{"formula": "tetragonal PdRhSn2Sr", "sg": "P4/nmm", "xc": "DFT-r2SCAN", "quadrupole coupling size (Pd) [MHz]": 57.0, "highest NQR line (Pd) [MHz]": 17.1}
{"formula": "Pb5I2F8", "sg": "R3m", "xc": "GW (G0W0 from r2SCAN)", "calculated least direct gap [eV]": 5.12, "quasiparticle weight at valence top": 0.79, "quasiparticle weight at conduction bottom": 0.82, "calculated band gap with spin-orbit coupling [eV]": 3.81, "calculated least direct gap with spin-orbit coupling [eV]": 4.47}
{"formula": "Ca2Zn2Ga3", "sg": "C2/m", "xc": "DFT-r2SCAN", "nearest neighbours (Ga–Ga) [Å]": 2.58, "nearest neighbours (Zn–Ga) [Å]": 2.61, "nearest neighbours (Ca–Ga) [Å]": 3.02}
{"formula": "cubic InMnNiPt", "sg": "F-43m", "xc": "DFT-r2SCAN", "electrons per atom (filled shells, Mn 3d)": 5.5, "band centre from the Fermi level (filled shells, Mn 3d) [eV]": -3.19, "electrons per atom (filled shells, Ni 3d)": 8.9, "band centre from the Fermi level (filled shells, Ni 3d) [eV]": -1.81, "electrons per atom (filled shells, Pt 5d)": 9.1, "band centre from the Fermi level (filled shells, Pt 5d) [eV]": -3.84}
{"formula": "tetragonal Cu2MnS4Zr", "sg": "I-42m", "xc": "r2SCAN shifted to the HSE06 gap", "refractive index at long wavelengths": 2.73, "electronic permittivity": 7.46, "refractive index at 589 nm": 3.09, "birefringence at long wavelengths": 0.075, "birefringence at 589 nm": 0.118, "onset of direct absorption at 1 per μm [eV]": 2.50}
{"formula": "InSeS", "sg": "P21/c", "xc": "r2SCAN+rVV10", "elastic constant (C11) [GPa]": 60.5, "elastic constant (C12) [GPa]": 16.7, "elastic constant (C13) [GPa]": 19.3, "elastic constant (C22) [GPa]": 52.2, "elastic constant (C23) [GPa]": 30.5, "elastic constant (C33) [GPa]": 86.9}
{"formula": "trigonal Ag2S6Sc2Ti", "sg": "P-31m", "xc": "DFT-r2SCAN", "distance to the next valence band [eV]": 0.00}
{"formula": "Hf4Nb2C3S3", "sg": "C2/c", "xc": "DFT-r2SCAN", "plasma frequency [eV]": 3.88, "rms Fermi velocity [×10⁵ m/s]": 4.84, "resistivity times mean free path [×10⁻¹⁶ Ω m²]": 17.1, "lowest plasma frequency [eV]": 2.32, "highest plasma frequency [eV]": 4.61, "resistivity times mean free path along best axis [×10⁻¹⁶ Ω m²]": 12.4}
{"formula": "orthorhombic Pd5Te", "sg": "Cmmm", "xc": "DFT-r2SCAN", "permittivity at 633 nm (ε1)": -9.2, "permittivity at 633 nm (ε2)": 23}
{"formula": "orthorhombic NiRhW", "sg": "Imm2", "xc": "DFT-r2SCAN", "mean Bader charge (W) [e]": 0.81, "mean Bader charge (Ni) [e]": -0.20, "mean Bader charge (Rh) [e]": -0.61}
{"formula": "hexagonal CoIn2Sc6", "sg": "P-62m", "xc": "DFT-r2SCAN", "electrons per atom (filled shells, In 5p)": 2.8, "band centre from the Fermi level (filled shells, In 5p) [eV]": -1.87}
{"formula": "tetragonal GeLa2Pd3Sn4", "sg": "P-4m2", "xc": "DFT-r2SCAN", "quadrupole coupling size (Ge) [MHz]": 54.1, "highest NQR line (Ge) [MHz]": 9.02}